Simulation summary

Q: What does DFT-r2SCAN give for cubic Mg₃GeN in Pm3̄m, #221?
A: The unscreened plasma frequency is 4.20 eV, the RMS Fermi velocity is 4.05 ×10⁵ m/s, the bulk resistivity × electron mean free path is 13.3 ×10⁻¹⁶ Ω m² and the current spin polarization is -12 %.